Simulation summary

compound & space group & system & theory & remark & result & experimental value \\
\hline
TaTi2SiC4 & P3m1 & - & HSEsol & - & c33 318.5 GPa; c44 45.90 GPa; ν (Hill average) 0.347; longitudinal wave velocity of the polycrystalline aggregate 7.097 km/s; polycrystalline transverse sound velocity 3.438 km/s; Debye characteristic temperature from elastic data 497.2 K & - \\
In2GaNSb2 & P-4m2 & - & PET-OMat-S (machine-learned potential) & - & volume 26.4 A^3/atom & - \\
Nb5Pd & Cmmm & +2% biaxial strain in (010), no Poisson relaxation & optPBE-vdW & - & theoretical energy gap 0.00 eV & - \\
CaF2-type NiSi2 & - & (110) in-plane biaxial strain of +0.75% & HSE & without LO-TO splitting & maximum zone-center phonon frequency (no LO-TO splitting) 337 1/cm & - \\
wurtzite MgTe & P63mc & - & revPBE0 & - & theoretical energy gap 4.06 eV & band gap = 3.49 eV (β, wurtzite, direct) \\
HfZrNiS4 & Cm & -1% biaxial strain in the (001) plane & PET-OMat-S+D3(BJ) (machine-learned potential) & - & lowest optical phonon frequency at Γ (imaginary shown as negative) 96.62 1/cm & - \\
CsAgF5 & C2/m & - & r²SCAN & - & formation energy -1.70 eV per atom & - \\
Hf2PdGa & Fm-3m & - & vdW-DF3-opt2 & - & volume 18.0 A^3/atom & - \\
BeAg2TiS4 & I-42m & - & GGA-PBEsol & doubtful & static relative permittivity 12.5 & - \\
1T-SnSe2 & P-3m1 & +4.5% uniaxial strain along [11-20] & r2SCAN+D3(BJ) & without LO-TO splitting & maximum zone-center phonon frequency (no LO-TO splitting) 244 1/cm & - \\
MgCd3S2Te2 & Pm & - & GGA-PBEsol & - & electron band mass 0.11 m_0 & - \\
In3SbS2 & Fmmm & - & r²SCAN & - & volume 24.6 A^3/atom & - \\